At the DD-PBE0 on HSE06 geometries level, a Se substitutional on O in monoclinic InGaZnO<sub>4</sub> [P2/m, no. 10] (Ga and Zn ordered in rows, charge +1, spin 1/2, on the O site with 2 Ga and 2 Zn at a mean 2.03 Å, about Cs symmetry, nucleus: Se with 2 Ga at 2.33 Å and 2 Zn at 2.35 to 2.51 Å, part of the defect and with the most spin) (remark: this charge is never the stable one; the isotropic part lacks core polarization) shows an isotropic ⁷⁷Se hyperfine coupling constant of 60.7 MHz and a ⁷⁷Se dipolar hyperfine constant T (A∥ = A<sub>iso</sub> + 2T) of 335 MHz.